gas-phase dissociative ionization e⁻ + MgMe2 → MgMe + CH3⁺ + 2 e⁻ by ωB97M-V//ωB97X-D3(BJ) (remark: not checked against measurements) → thermochemical threshold at 0 K 12.54 eV
electron-induced heterolytic cleavage SeH(NCO) → Se(NCO)⁺ + H⁻ in the gas phase by ωB97M-V//ωB97X-D3(BJ) (remark: not checked against measurements) → thermochemical threshold at 0 K 11.23 eV
the gas-phase dissociative electron attachment e⁻ + GeCl3(NEt2) → GeCl3⁻ + NEt2 by r2SCAN-D4//ωB97X-D3(BJ) (remark: not checked against measurements) → thermochemical threshold at 0 K -1.00 eV
gas-phase ion-pair formation e⁻ + GaMe2(O2CH) → GaMe2⁺ + O2CH⁻ + e⁻ by B2GP-PLYP-D3(BJ)//ωB97X-D3(BJ) (remark: not checked against measurements) → thermochemical threshold at 0 K 7.52 eV
gas-phase dissociative ionization e⁻ + InMePh → InMe + Ph⁺ + 2 e⁻ by PBE0-D3(BJ)//ωB97X-D3(BJ) (remark: not checked against measurements) → thermochemical threshold at 0 K 9.78 eV
gas-phase dissociative ionization e⁻ + SiMe3(NiPr2) → SiMe2(NiPr2) + CH3⁺ + 2 e⁻ by ωB97M-V//ωB97X-D3(BJ) (remark: not checked against measurements) → thermochemical threshold at 0 K 13.68 eV
the gas-phase dissociative ionization e⁻ + TiCl2Br2 → TiCl2Br⁺ + Br + 2 e⁻ by ωB97M-V//ωB97X-D3(BJ) (remark: not checked against measurements) → thermochemical threshold at 0 K 11.94 eV
the gas-phase dissociative electron attachment e⁻ + SFCl → SF⁻ + Cl by B2GP-PLYP-D3(BJ)//ωB97X-D3(BJ) (remark: not checked against measurements) → thermochemical threshold at 0 K 0.51 eV